compound; symmetry; system; functional; remark; M_tot per cell [μB]; highest spin moment of any atom [μB]
orthorhombic Ba2TiSnO6; Amm2; neutral copper in an interstitial position, supercell size: 30 atoms; HLE16; doubtful; 0.019; 0.025
GaF3; Cmcm; neutral F vacancy (site 4 of 4), 24-atom cell; DFT-LDA; -; 0.959; 0.262
cubic pyrochlore Ca2Ta2O7; -; bismuth substituting for calcium, substituted fraction x = 1/8; r2SCAN+D3(BJ)-ATM; doubtful: the moment doesn't fit the electron count, so bands are partly filled on this k-mesh; 0.549; 0.090
KFeFCl2; P4/mmm; Br substituting for F, 1 in 6; GGA-PBEsol; -; 0.000; 3.308